Calculated properties

DFT (r2SCAN) predicts that Ti segregated at the Σ5 (210)[001] symmetric tilt grain boundary in fcc Rh (substituting on the most compressed Rh site, one solute atom per 0.81 nm²) (remark: this method missed its lab check) has a solute segregation energy, referenced to a substitutional site in bulk Rh (negative values favour segregation) of -0.07 eV.